Compound; Symmetry; Case; Method; Remark; Result
monoclinic SnGeSi4N8; Pm; -; SevenNet-0 (machine-learned potential); without LO-TO splitting; highest optical phonon frequency at Γ 1001 cm^-1
monoclinic BaNi2As2; C2/m; biaxial ε∥ = +2.4%, (001) plane; DFT-PBEsol; -; "a 12.39 Å; b-axis lattice constant 4.211 Å; unit cell dimension c 4.098 Å; density 6.714 g/cc; average nearest-neighbor distance ⟨dNN⟩ 2.538 Å; maximum distance from Ba to its first-shell neighbors 4.211 Å"